Computed values

DFT (r2SCAN) predicts that As substituting for P (next to 3 Cu and 6 Mn) in La2Cu9Mn3P7 [P-6] (1 in 14) (remark: not the ground state) has an energy of substitution of 0.3 eV.